Computed values

Formula, Symmetry, Case, lab value, Functional, Result
rhombohedral Li2ErYTe4, "R-3m, rhombohedral", -, -, r2SCAN+rVV10, volumetric mass density 5.73 g/cc; energy above the lowest-energy combination of other phases 0 meV/atom
1T-niobium(IV) telluride, -, -, "NbTe2 (monoclinic, distorted octahedral, C2/m): density 7.37 g/cm³", r2SCAN+rVV10, volumetric mass density 7.08 g/cc; energy above the lowest-energy combination of other phases 33 meV/atom; atomisation energy per atom 4.44 eV per atom; N(EF) 0.64 per eV per atom
hexagonal cobalt monoxide, "P63/mmc, hexagonal", -, "CoO (Fm-3m): density 6.44 g/cm³ (single crystal, 298 K)", r2SCAN+U, volumetric mass density 6.42 g/cc; energy above the lowest-energy combination of other phases 22 meV/atom
orthorhombic NiTaS2, "Pnma, orthorhombic", spin-paired calculation, -, DFT-r2SCAN, volumetric mass density 8.01 g/cc; atomisation energy per atom 5.51 eV per atom; N(EF) 0.624 per eV per atom
hexagonal BaVTe3, "P63/mmc, hexagonal", -, -, DFT-PBE, volumetric mass density 6.02 g/cc; energy above the lowest-energy combination of other phases 96 meV/atom; atomisation energy per atom 3.73 eV per atom; N(EF) 0.54 per eV per atom
tetragonal LiLa2P2, "P4/nmm, tetragonal", -, -, DFT-r2SCAN, volumetric mass density 4.82 g/cc; atomisation energy per atom 4.70 eV per atom; N(EF) 0.31 per eV per atom
tetragonal Mn2NiAuSb2, "I-42d, tetragonal", -, -, DFT-r2SCAN, volumetric mass density 8.65 g/cc; energy above the lowest-energy combination of other phases 7 meV/atom; atomisation energy per atom 3.57 eV per atom; N(EF) 0.19 per eV per atom
NiCO3, R-3c, -, "density 4.3886 g/cm³ (calcite type, 299 K, X-ray)", r2SCAN+U, volumetric mass density 4.38 g/cc